[Boltzmann equation in PET-MAD, on a structure that the potential relaxed and DFT didn't] Mg3Sb2 (P42/nmc), temperature: 300: directionally averaged lattice contribution to the thermal conductivity at 300 K (MLFF + BTE) = 4.51 W m⁻¹ K⁻¹, lattice thermal conductivity (LTC) along the highest-LTC direction, MLFF-based BTE, 300 K = 5.27 W m⁻¹ K⁻¹, lattice thermal conductivity along the least conductive direction at 300 K (BTE, machine-learned potential) = 2.99 W m⁻¹ K⁻¹, ratio of largest to smallest principal lattice thermal conductivity at 300 K from the phonon Boltzmann equation with a machine-learnt potential = 1.76, Tr(κL)/3 of the isotope-pure crystal at 300 K from the phonon Boltzmann equation with an ML interatomic potential = 4.57 W m⁻¹ K⁻¹, avg. phonon linewidth/frequency (300 K, BTE, ML potential) = 1.83 %; vs experiment: Mg3Sb2 (P-3m1): thermal conductivity = 1.4 W/(m K) (300 K, lattice part, undoped p-type, approximate)
[Boltzmann equation in PET-MAD, on a structure that the potential relaxed and DFT didn't] Br3In (R-3m, no. 166), temperature: 300: directionally averaged lattice contribution to the thermal conductivity at 300 K (MLFF + BTE) = 0.81 W m⁻¹ K⁻¹, lattice thermal conductivity (LTC) along the highest-LTC direction, MLFF-based BTE, 300 K = 1.34 W m⁻¹ K⁻¹, lattice thermal conductivity along the least conductive direction at 300 K (BTE, machine-learned potential) = 0.55 W m⁻¹ K⁻¹, ratio of largest to smallest principal lattice thermal conductivity at 300 K from the phonon Boltzmann equation with a machine-learnt potential = 2.46, Tr(κL)/3 of the isotope-pure crystal at 300 K from the phonon Boltzmann equation with an ML interatomic potential = 0.81 W m⁻¹ K⁻¹, avg. phonon linewidth/frequency (300 K, BTE, ML potential) = 3.84 %
[Boltzmann equation in PET-MAD, on a structure that the potential relaxed and DFT didn't] K3LiMg2Ge2O8 (Pca21), temperature: 300: directionally averaged lattice contribution to the thermal conductivity at 300 K (MLFF + BTE) = 1.39 W m⁻¹ K⁻¹, lattice thermal conductivity (LTC) along the highest-LTC direction, MLFF-based BTE, 300 K = 1.75 W m⁻¹ K⁻¹, lattice thermal conductivity along the least conductive direction at 300 K (BTE, machine-learned potential) = 1.19 W m⁻¹ K⁻¹, ratio of largest to smallest principal lattice thermal conductivity at 300 K from the phonon Boltzmann equation with a machine-learnt potential = 1.47, Tr(κL)/3 of the isotope-pure crystal at 300 K from the phonon Boltzmann equation with an ML interatomic potential = 1.40 W m⁻¹ K⁻¹, avg. phonon linewidth/frequency (300 K, BTE, ML potential) = 4.30 %
[Boltzmann equation in PET-MAD, on a structure that the potential relaxed and DFT didn't] LuBO3 (C2/c), temperature: 300: directionally averaged lattice contribution to the thermal conductivity at 300 K (MLFF + BTE) = 4.19 W m⁻¹ K⁻¹, lattice thermal conductivity (LTC) along the highest-LTC direction, MLFF-based BTE, 300 K = 4.90 W m⁻¹ K⁻¹, lattice thermal conductivity along the least conductive direction at 300 K (BTE, machine-learned potential) = 3.53 W m⁻¹ K⁻¹, ratio of largest to smallest principal lattice thermal conductivity at 300 K from the phonon Boltzmann equation with a machine-learnt potential = 1.39, Tr(κL)/3 of the isotope-pure crystal at 300 K from the phonon Boltzmann equation with an ML interatomic potential = 4.20 W m⁻¹ K⁻¹, avg. phonon linewidth/frequency (300 K, BTE, ML potential) = 2.46 %